Computed values

crystal, symmetry, case, functional, remark, work function Φ [eV]
GeSSe, -, "neutral vacant Se site (VSe) in a sheet, supercell of 36 atoms at an in-plane biaxial strain of -1%", PBEsol, doubtful, 5.20
CoNiAl2, P4/mmm, "(110) surface, 4.1 Å film", PBE, -, 4.75
CrB-type CaSi, "Cmcm, #63", "(001) surface plane, film thickness 3.9 Å", PBE+rVV10L, -, 2.88
monoclinic TiTaSiGe, "Cm, #8", "(010) surface plane, film thickness 5.4 Å", optB86b-vdW, -, 4.45